Simulation summary

Crystal & Space group & System & Method & Remark & Result \\
\hline
MoSi2 & I4/mmm & dissolved Y, rich limits set by the pure elements or spontaneous vacancies, ignoring other compounds & r²SCAN & this method missed its lab check; may not be converged with the cell's size; this route is in doubt & activation energy for Mo-vacancy-mediated diffusion at equilibrium under Mo-rich conditions, referenced to the most stable site 10.51 eV; activation energy for Mo-vacancy-mediated diffusion at equilibrium under Si-rich conditions, referenced to the most stable site 7.65 eV \\
Mo3Al & Pm-3n & dissolved V, rich limits set by the pure elements or spontaneous vacancies, ignoring other compounds & RPBE on r²SCAN geometries & the same calculation in r2SCAN missed its lab check; this route is in doubt & activation energy for Mo-vacancy-mediated diffusion at equilibrium under Mo-rich conditions, referenced to the most stable site 6.13 eV; activation energy for Mo-vacancy-mediated diffusion at equilibrium under Al-rich conditions, referenced to the most stable site 5.82 eV \\